First-principles data

reaction Mo((CH3)3CN)2(N(CH3)2)2* → Mo((CH3)3CN)(N(CH3)2)2* + (CH3)3CN* on Si-terminated tetragonal MoSi2(112) precovered with 4.8 H per nm², 1.65 nm² cell by RPBE//rev-vdW-DF2 (remark: the clean surface was searched harder than the layer; the clean surface's value is doubtful) → change in transition-state energy from the clean surface, with both energies relative to the gas 0.48 eV
H transfer from adsorbed H2O to the surface, leaving adsorbed OH, on Ir(111) already bearing 1.9 MeCp ligands per square nanometer, 1.61 nm² cell by RPBE//rev-vdW-DF2 (remark: it binds differently on the clean surface; the clean surface's cell may differ in width) → change in transition-state energy from the clean surface, with both energies relative to the gas 0.08 eV
dissociation CH2CO* → CH2* + CO* on the Si-terminated RhSi(011) surface (MnP structure, axis setting b < a < c) precovered with 15.2 Si atoms per nm², 1.58 nm² cell by rev-vdW-DF2 (remark: this method missed its lab check on clean surfaces' barriers; the clean surface was searched harder than the layer) → change in transition-state energy from the clean surface, with both energies relative to the gas 0.70 eV
loss of CH3 from adsorbed Ta(CH3)3Cl, giving Ta(CH3)2Cl* and CH3*, on Al-terminated Al3Ta(110) already carrying 2.9 C2H5 per nm², 1.4 nm² cell by rev-vdW-DF2 (remark: this method missed its lab check on clean surfaces' barriers; the saddle has no imaginary mode on a rigid slab; the clean surface was searched harder than the layer) → change in transition-state energy from the clean surface, with both energies relative to the gas 0.57 eV
reaction AlH(CH3)2* → Al(CH3)2* + H* on Al-terminated RuAl(100) precovered with 2.5 acac per nm², 1.61 nm² cell, acac: acetylacetonate by rev-vdW-DF2 (remark: this method missed its lab check on clean surfaces' barriers; the barrier may be too high, as the path starts above the reactants' lowest state; the layer rearranges into a higher form than its reference, and a lower one may exist; the clean surface's cell may differ in width) → change in transition-state energy from the clean surface, with both energies relative to the gas 0.99 eV
the reaction Si3H8* → SiH3SiH2* + SiH3* on Ni/Si-terminated NiSi(111) precovered with 6.9 Cl per nm², 1.16 nm² cell by RPBE//rev-vdW-DF2 (remark: it binds differently on the clean surface) → change in transition-state energy from the clean surface, with both energies relative to the gas 2.09 eV
splitting of AlH(CH3)2* into AlH(CH3)* and CH3* on the aluminum-terminated (110) face of Al3Ti already carrying 6.4 adsorbed iodine atoms per square nanometer, 1.4 nm² cell by RPBE//rev-vdW-DF2 (remark: the layer has a lower arrangement that the search missed; the surface itself rearranges; counts from the reactant's rearranged layer; it binds differently on the clean surface; the clean surface's value is doubtful) → change in transition-state energy from the clean surface, with both energies relative to the gas 1.61 eV
reaction H2* → 2 H* on Si-terminated PtSi(011) (axes b < a < c) precovered with 15.8 Si per nm², 1.58 nm² cell by RPBE//rev-vdW-DF2 (remark: the search may have missed a lower arrangement of the layer; the clean surface was searched harder than the layer) → change in transition-state energy from the clean surface, with both energies relative to the gas 0.29 eV
the reaction SiHCl3* → SiCl3* + H* on Co/Si-terminated CoSi(100) precovered with 8.5 Cl per nm², 1.17 nm² cell by optB88-vdW//rev-vdW-DF2 (remark: the same calculation in rev-vdW-DF2 missed its lab check on clean surfaces' barriers; the layer rearranges into a higher form than its reference, and a lower one may exist; it binds differently on the clean surface; the clean surface's value is doubtful) → change in transition-state energy from the clean surface, with both energies relative to the gas 3.04 eV
the reaction Mo(C6H6)2* → Mo(cyclo[CCHCHCHCHCH])(C6H6)* + H* on Mo(321) precovered with 10.8 NH per nm², 1.67 nm² cell by optB88-vdW//rev-vdW-DF2 (remark: the same calculation in rev-vdW-DF2 missed its lab check on clean surfaces' barriers; the clean surface was searched harder than the layer; it binds differently on the clean surface) → change in transition-state energy from the clean surface, with both energies relative to the gas 4.46 eV
the reaction Rh(CH2CHCHCH2)(Cp)* → Rh(Cp)* + CH2CHCHCH2* on Rh(211) precovered with 7.9 O per nm², 1.78 nm² cell by r2SCAN+rVV10//rev-vdW-DF2 (remark: the same calculation in rev-vdW-DF2 missed its lab check on clean surfaces' barriers; the surface itself rearranges; the layer rearranges into a higher form than its reference, and a lower one may exist; only an estimate, as no saddle converged; the slab's lower magnetic state isn't used; it binds differently on the clean surface) → change in transition-state energy from the clean surface, with both energies relative to the gas 2.31 eV
dissociation of WCl5* into WCl4* and Cl* on the Si-terminated (112) surface of tetragonal WSi2 precovered with 6.4 Cl atoms/nm², 1.24 nm² cell by rev-vdW-DF2 (remark: this method missed its lab check on clean surfaces' barriers; the layer has a lower arrangement that the search missed; the saddle has no imaginary mode on a rigid slab; the surface itself rearranges; the layer rearranges into a lower form than its reference; may include a further rebuilding of the surface; it binds differently on the clean surface) → change in transition-state energy from the clean surface, with both energies relative to the gas 3.20 eV
reaction Sc(Me-amd)3* → Sc(CH3NC(CH3)NCH2)(Me-amd)2* + H* on Al/Sc-terminated Al3Sc(111) precovered with 10.3 Sc per nm², 2.03 nm² cell, Me-amd: N,N'-dimethylacetamidinate by RPBE//rev-vdW-DF2 (remark: the barrier may be too high, as the path starts above the reactants' lowest state; the surface itself rearranges; it binds differently on the clean surface) → change in transition-state energy from the clean surface, with both energies relative to the gas -3.19 eV
reaction Co(acac)2* → Co(CH3C(O)CHC(CH2)O)(acac)* + H* on Si-terminated CoSi2(111) precovered with 2.7 acac per nm², 1.49 nm² cell, acac: acetylacetonate by optB88-vdW//rev-vdW-DF2 (remark: the same calculation in rev-vdW-DF2 missed its lab check on clean surfaces' barriers; the barrier may be far too high, as the path may not begin at the reactant's lowest pose; the surface itself rearranges; the layer rearranges into a higher form than its reference, and a lower one may exist; the search may have missed a lower arrangement of the layer; it binds differently on the clean surface) → change in transition-state energy from the clean surface, with both energies relative to the gas 2.27 eV
the reaction Ru(C6H6)(tmm)* → Ru(tmm)* + C6H6* on Ru(0001) precovered with 10.1 H per nm², 1.59 nm² cell, tmm: trimethylenemethane by r2SCAN+rVV10//rev-vdW-DF2 (remark: the same calculation in rev-vdW-DF2 missed its lab check on clean surfaces' barriers; the search may have missed a lower arrangement of the layer; the clean surface's value is doubtful; DFT didn't follow the whole path) → change in transition-state energy from the clean surface, with both energies relative to the gas 0.12 eV
surface reaction CH2CHCH(ad) → C2H2(ad) + CH2(ad) on Si-terminated NiSi2(111) after deposition of 15.6 Si atoms/nm², 1.15 nm² cell by optB88-vdW//rev-vdW-DF2 (remark: the same calculation in rev-vdW-DF2 missed its lab check on clean surfaces' barriers; the barrier may be too high, as the path starts above the reactants' lowest state; the surface itself rearranges) → change in transition-state energy from the clean surface, with both energies relative to the gas -0.33 eV
H loss from Si2H6* to give SiH3SiH2* and H* on the Si-terminated (10-12) facet of NbSi2 already carrying 6.5 Br adatoms per nm², 1.53 nm² cell by RPBE//rev-vdW-DF2 (remark: the saddle has no imaginary mode on a rigid slab; the surface itself rearranges; DFT didn't follow the whole path; it binds differently on the clean surface) → change in transition-state energy from the clean surface, with both energies relative to the gas 1.47 eV
reaction Cu(hfac)(vtms)* → Cu(hfac)* + vtms* on Al-terminated θ-CuAl2(001) precovered with 1.6 CH3CH(CH2)CH3 per nm², 1.83 nm² cell, hfac: hexafluoroacetylacetonate, vtms: vinyltrimethylsilane, SiC5H12 by optB88-vdW//rev-vdW-DF2 (remark: the same calculation in rev-vdW-DF2 missed its lab check on clean surfaces' barriers; the layer has a lower arrangement that the search missed; the barrier may be too high, as the path starts above the reactants' lowest state; the saddle has no imaginary mode on a rigid slab; the layer rearranges into a lower form than its reference; the clean surface's value is doubtful) → change in transition-state energy from the clean surface, with both energies relative to the gas -0.45 eV
reaction Ni(acac)2* → Ni(acac)* + acac* on Al/Ni-terminated NiAl(110) precovered with 7.3 CH3 per nm², 1.64 nm² cell, acac: acetylacetonate by r2SCAN+rVV10//rev-vdW-DF2 (remark: the same calculation in rev-vdW-DF2 missed its lab check on clean surfaces' barriers; the layer rearranges into a higher form than its reference, and a lower one may exist; getting through the layer probably has a higher barrier; DFT didn't follow the whole path; it binds differently on the clean surface; the clean surface's value is doubtful) → change in transition-state energy from the clean surface, with both energies relative to the gas 1.01 eV
H loss from SiH2I2* to give SiHI2* and H* on the Si-terminated (10-12) facet of TaSi2 already carrying 9.2 Cl adatoms per nm², 1.53 nm² cell by r2SCAN+rVV10//rev-vdW-DF2 (remark: the same calculation in rev-vdW-DF2 missed its lab check on clean surfaces' barriers; the layer has a lower arrangement that the search missed; the surface itself rearranges; counts from the reactant's rearranged layer; the top may be too high, as its layer is in a higher form than the reactant's; may include a further rebuilding of the surface; the layer is metastable; it binds differently on the clean surface; the clean surface's value is doubtful) → change in transition-state energy from the clean surface, with both energies relative to the gas 3.10 eV
CoCl2* → CoCl* + Cl* on Al-precovered Al/Co-terminated CoAl(110) (14.3 Al/nm²), 0.91 nm² cell by rev-vdW-DF2 (remark: this method missed its lab check on clean surfaces' barriers; the clean surface's value is doubtful) → change in transition-state energy from the clean surface, with both energies relative to the gas -1.33 eV
the reaction RhCl3* → RhCl2* + Cl* on Al/Rh-terminated RhAl(110) precovered with 11.9 H per nm², 1.01 nm² cell by optB88-vdW//rev-vdW-DF2 (remark: the same calculation in rev-vdW-DF2 missed its lab check on clean surfaces' barriers) → change in transition-state energy from the clean surface, with both energies relative to the gas 0.42 eV
reaction Ru(CO)4* → Ru(CO)3* + CO* on Ru/Si-terminated CsCl-type RuSi(110) precovered with 4.1 CO per nm², 0.97 nm² cell by rev-vdW-DF2 (remark: this method missed its lab check on clean surfaces' barriers; the barrier may be too high, as the path starts above the reactants' lowest state; the saddle has no imaginary mode on a rigid slab; the clean surface's value is doubtful) → change in transition-state energy from the clean surface, with both energies relative to the gas 0.20 eV
surface step SiH4* + I* → SiH3* + HI* on the Si-terminated Mo3Si(110) surface carrying 5.9 preadsorbed I per nm², 1.35 nm² cell by RPBE//rev-vdW-DF2 (remark: the clean surface was searched harder than the layer; it binds differently on the clean surface) → change in transition-state energy from the clean surface, with both energies relative to the gas 2.58 eV